DFT results

## pyrite IrO2
r²SCAN results
density of states within about 0.4 eV of the Fermi level: 0.611 states/eV per atom

## MoOCl3 (space group P21/c), Ta incorporated on the Mo sublattice, 1 in 8
rVV10 results
remark: doubtful
calculated widest gap near the Fermi level: 1.138 eV

## In4HgSe3 (space group Pmn21)
GGA-PBEsol results
lattice constant a: 9.136 Å
lattice constant b: 7.999 Å
lattice constant c: 7.074 Å

## Ba3SnN (space group Pm-3m), Ga substituting for Sn, 1 in 8
r2SCAN+SOC results
density of states within about 0.4 eV of the Fermi level: 1.102 states/eV per atom